DFT results

formula; space group; system; theory; remark; result
SrZnAs2O7; P21/c, #14; hole transport; r2SCAN + spin-orbit coupling; The holes are so heavy that they may hop rather than move in bands, which the calculation assumes; "thermopower S with 1e+18 carriers/cm³ at 600 K 807 uV/K; thermopower S with 1e+19 carriers/cm³ at 600 K 608 uV/K; thermopower S with 1e+20 carriers/cm³ at 600 K 410 uV/K; thermopower S with 1e+21 carriers/cm³ at 600 K 211 uV/K"
BaPdSb2; Cmcm, #63; -; PBEsol + spin-orbit coupling; -; "superconducting critical temperature T_c at μ* = 0.10 0.27 K; superconducting critical temperature T_c at μ* = 0.16 0.00 K"